Calculated properties

crystal, space group, system, functional, remark, result
MgRh2Zn2, P4/mbm, "(100) surface, 10.3 Å film", r2SCAN+SOC, -, WF 4.3 eV
InAl2GaBP5, Cm, -, PBEsol, doubtful: the gap is so narrow that the bands may be inverted, hole conductivity effective mass (directional harmonic mean) 0.290 m0
La2Pd6Zn, P-3m1, "(10-11) surface, 7.6 Å film", r²SCAN, -, mean nearest-neighbour (NN) spacing 2.619 Å; distance between the top and bottom atomic planes of the slab 6.621 Å; minimum distance between any two atoms 2.478 Å
Y2Pt3Pd3, Pmmm, "silver incorporated on the platinum sublattice (AgPt) (site 3 of 3), sublattice concentration 1/12", r²SCAN, -, electronic density of states near the Fermi level (within about 0.4 eV) 0.548 states/eV per atom
CaZr4Zn5, P4/mmm, "(110) surface, 9.5 Å film", r2SCAN+D3(BJ), -, WF 3.9 eV
ruthenium oxide, P42/mnm, "neutral hydrogen at an interstitial site (H_i), 24-atom cell, O-rich growth conditions", rev-vdW-DF2, doubtful: it includes the strain energy of another functional's geometry, E_f 0.0 eV
Mg4FePt5Pd4, Cc, far pair, HSE06, doubtful: it includes the strain energy of another functional's geometry, energy change ΔE on forming the pair from isolated defects 0.264 eV
FePd2SeS, Ima2, -, PET-OMat-S (machine-learned potential), -, formation energy from the elements -0.3 eV atom⁻¹